{"compound": "cuprous oxide", "space_group": "Pn-3m, No. 224", "system": "Cl-on-O substitution (ClO), charge +1, atom: Cu with 1 O at 1.83 Å and 1 Cl at 2.13 Å, 2.1 Å from the defect", "method": "HSE06 ΔSCF on r²SCAN geometries", "remark": "such values missed their lab check, which had only other elements", "Cu 2p XPS chemical shift relative to the defect-free host [eV]": 1.24}